Computed values

amorphous Al2O3 with 7.2 OH per nm², reaction [C5H5N]* + Mo(CO)6 → [C5H5N]Mo(CO)5* + CO at a full inhibitor layer of pyridine (bound by pyridine → pyridine*; 0.9 per nm²), 1.11 nm² cell, gas at 10 Pa by transition-state theory on r2SCAN+rVV10 (remark: not checked against measurements; a product has no bond to the surface, and might desorb; from a constrained structure, not a true saddle; one patch of a glass that a learned potential made; other bonds change too; the slab has a lower form; with estimated vibrations) -> log10 of the site-normalized net reaction rate in s⁻¹ at 150 °C, with competing channels neglected -18.5, log10 of the site-normalized net reaction rate in s⁻¹ at 250 °C, with competing channels neglected -15.1, log10 of the site-normalized net reaction rate in s⁻¹ at 350 °C, with competing channels neglected -12.7
clean (110) facet of W, reaction [S]* + Hf(NEtMe)4 → NEtMe* + [S]Hf(NEtMe)3* (Hf(NEtMe)4 = tetrakis(ethylmethylamido)hafnium) at a full inhibitor layer of butanethiol (bound by BuSH → C4H9* + S* + ½ H2; 2.7 per nm²), cell footprint 1.48 nm², gas pressure set to 10 Pa by transition-state theory on rev-vdW-DF2//r2SCAN+rVV10 (remark: not checked against measurements; an unconfirmed saddle; its electronic state is in doubt; the product can fall back, so it assumes a further step that takes 1 s; with estimated vibrations) -> log10 of the site-normalized net reaction rate in s⁻¹ at 150 °C, with competing channels neglected -16.2, log10 of the site-normalized net reaction rate in s⁻¹ at 250 °C, with competing channels neglected -17.0, log10 of the site-normalized net reaction rate in s⁻¹ at 350 °C, with competing channels neglected -17.5
amorphous SiO2 with 4.1 OH per nm², reaction O-H* + Hf(NEtMe)4 → O-Hf(NEtMe)3* + HNEtMe (Hf(NEtMe)4 = tetrakis(ethylmethylamido)hafnium) at a full inhibitor layer of butylphosphonic acid (bound by BuPO3H2 + OH* → PC4H10O3* + H2O; 3.4 per nm²), less one molecule per cell,, 1.45 nm² cell, gas at 10 Pa by transition-state theory on r2SCAN+rVV10 (remark: not checked against measurements; an unconfirmed saddle; one patch of a glass that a learned potential made; the separated products may be too high; the slab has a lower form; with estimated vibrations) -> log10 of the site-normalized net reaction rate in s⁻¹ at 150 °C, with competing channels neglected 0.0, log10 of the site-normalized net reaction rate in s⁻¹ at 250 °C, with competing channels neglected -1.5, log10 of the site-normalized net reaction rate in s⁻¹ at 350 °C, with competing channels neglected -2.5
amorphous Si<sub>3</sub>N<sub>4</sub> with 4.3×10¹⁴ cm⁻² NH<sub>2</sub> and 4.3×10¹⁴ cm⁻² NH, reaction N-H* + MoO2Cl2 → N-MoO2Cl* + HCl at a full inhibitor layer of dichlorodimethylsilane (bound by SiMe2Cl2 + H* → SiC2H6Cl* + HCl; 2.6 per nm²), cell footprint 1.16 nm², gas pressure set to 10 Pa by transition-state theory on r2SCAN+rVV10 (remark: not checked against measurements; its edge-sharing tetrahedra may be unusually reactive; one patch of a glass that a learned potential made; the slab has a lower form; with estimated vibrations) -> log10 of the site-normalized net reaction rate in s⁻¹ at 250 °C, with competing channels neglected -5.9, log10 of the site-normalized net reaction rate in s⁻¹ at 400 °C, with competing channels neglected -4.9, log10 of the site-normalized net reaction rate in s⁻¹ at 550 °C, with competing channels neglected -4.3
pristine TiN(100), reaction [C4H10O3P]* + Mo(cht)(CO)3 → [C4H10O3P]Mo(cht)(CO)2* + CO (Mo(cht)(CO)3 = tricarbonyl(cycloheptatriene)molybdenum) at a full inhibitor layer of butylphosphonic acid (bound by BuPO3H2 → PC4H10O3* + ½ H2; 5.6 per nm²), less one molecule per cell,, cell footprint 1.78 nm², gas pressure set to 10 Pa by transition-state theory on r2SCAN+rVV10 (remark: not checked against measurements; a higher saddle may lie on the way; a spectator ligand has slipped on or left its metal; its electronic state is in doubt; with estimated vibrations) -> log10 of the site-normalized net reaction rate in s⁻¹ at 150 °C, with competing channels neglected -36.9, log10 of the site-normalized net reaction rate in s⁻¹ at 250 °C, with competing channels neglected -30.5, log10 of the site-normalized net reaction rate in s⁻¹ at 350 °C, with competing channels neglected -26.1
Si(100)(2×1) saturated with one OH/H pair per dimer (all OH on one side of the row), reaction O-[C3H9Si]* + Ru(EtCp)2 → O-Ru(EtCp)* + [C3H9Si]EtCp (Ru(EtCp)2 = bis(ethylcyclopentadienyl)ruthenium) at a full inhibitor layer of (dimethylamino)trimethylsilane (bound by SiMe3(NMe2) + H* → SiC3H9* + C2H7N; 3.4 per nm²), less one molecule per cell,, cell footprint 1.18 nm², gas pressure set to 10 Pa by transition-state theory on HSE06-D3(BJ)//r2SCAN+rVV10 (remark: not checked against measurements; from a constrained structure, not a true saddle; the final products' energy is unknown; with estimated vibrations) -> log10 of the site-normalized net reaction rate in s⁻¹ at 150 °C, with competing channels neglected -54.5, log10 of the site-normalized net reaction rate in s⁻¹ at 250 °C, with competing channels neglected -44.7, log10 of the site-normalized net reaction rate in s⁻¹ at 350 °C, with competing channels neglected -38.0
clean (0001) facet of Ru, reaction [C5H14NSi]* + Ru(EtCp)(dmpd) → dmpd* + [C5H14NSi]Ru(EtCp)* (Ru(EtCp)(dmpd) = (2,4-dimethylpentadienyl)(ethylcyclopentadienyl)ruthenium) at a full inhibitor layer of (dimethylamino)trimethylsilane (bound by SiMe3(NMe2) → SiC5H14N* + ½ H2; 1.9 per nm²), cell footprint 1.57 nm², gas pressure set to 10 Pa by transition-state theory on r2SCAN+rVV10 (remark: not checked against measurements; from a constrained structure, not a true saddle; the final products' energy is unknown; with estimated vibrations) -> log10 of the site-normalized net reaction rate in s⁻¹ at 150 °C, with competing channels neglected -47.3, log10 of the site-normalized net reaction rate in s⁻¹ at 250 °C, with competing channels neglected -38.5, log10 of the site-normalized net reaction rate in s⁻¹ at 350 °C, with competing channels neglected -32.4
amorphous HfO<sub>2</sub> with 6.7×10¹⁴ OH/cm², reaction SiMe3(OMe) → SiMe3* + OMe* (with further changes of bonds; SiMe3(OMe) = methoxytrimethylsilane), cell footprint 1.19 nm², gas pressure set to 10 Pa by transition-state theory on rev-vdW-DF2//r2SCAN+rVV10 (remark: this method missed its lab check on sticking probabilities; a lower path may exist; one patch of a glass that a learned potential made; other bonds change too; the product can fall back, so it assumes a further step that takes 1 s; with estimated vibrations) -> log10 of the site-normalized net reaction rate in s⁻¹ at 150 °C, with competing channels neglected -7.7, log10 of the site-normalized net reaction rate in s⁻¹ at 250 °C, with competing channels neglected -6.9, log10 of the site-normalized net reaction rate in s⁻¹ at 350 °C, with competing channels neglected -6.8, log10 of the site-normalized net reaction rate in s⁻¹ at 450 °C, with competing channels neglected -7.9
m-ZrO<sub>2</sub>(-111) hydroxylated with 4.5 bridging OH nm⁻², reaction HfCl4 → HfCl3* + Cl*, cell footprint 1.33 nm², gas pressure set to 10 Pa by transition-state theory on r2SCAN+rVV10 (remark: this method missed its lab check on sticking probabilities; an unconfirmed saddle; includes a rearrangement of the surface; the product can fall back, so it assumes a further step that takes 1 s; the product is barely a minimum; the saddle may be that of another motion; with estimated vibrations) -> log10 of the site-normalized net reaction rate in s⁻¹ at 150 °C, with competing channels neglected -16.1, log10 of the site-normalized net reaction rate in s⁻¹ at 250 °C, with competing channels neglected -13.0, log10 of the site-normalized net reaction rate in s⁻¹ at 350 °C, with competing channels neglected -10.9, log10 of the site-normalized net reaction rate in s⁻¹ at 450 °C, with competing channels neglected -9.4
amorphous TiO<sub>2</sub> with 4.1×10¹⁴ OH/cm², reaction O-H* + Ti(NMe2)4 → O-Ti(NMe2)3* + HNMe2 (Ti(NMe2)4 = tetrakis(dimethylamido)titanium) at a full inhibitor layer of butanethiol (bound by BuSH + OH* → C4H9S* + H2O; 2.7 per nm²), less one molecule per cell,, cell footprint 1.46 nm², gas pressure set to 10 Pa by transition-state theory on r2SCAN+rVV10 (remark: not checked against measurements; one patch of a glass that a learned potential made; with estimated vibrations) -> log10 of the site-normalized net reaction rate in s⁻¹ at 150 °C, with competing channels neglected 4.2, log10 of the site-normalized net reaction rate in s⁻¹ at 250 °C, with competing channels neglected 4.2, log10 of the site-normalized net reaction rate in s⁻¹ at 350 °C, with competing channels neglected 4.1
clean (111) facet of Cu, reaction AlH3(NMe3) → AlH2(NMe3)* + H* (AlH3(NMe3) = trihydrido(trimethylamine)aluminium), cell footprint 0.88 nm², gas pressure set to 10 Pa by transition-state theory on r2SCAN+rVV10 (remark: this method missed its lab check on sticking probabilities; assumes that the H is carried off; no saddle was found) -> log10 of the site-normalized net reaction rate in s⁻¹ at 150 °C, with competing channels neglected 4.4, log10 of the site-normalized net reaction rate in s⁻¹ at 250 °C, with competing channels neglected 4.4, log10 of the site-normalized net reaction rate in s⁻¹ at 350 °C, with competing channels neglected 4.3, log10 of the site-normalized net reaction rate in s⁻¹ at 450 °C, with competing channels neglected 4.3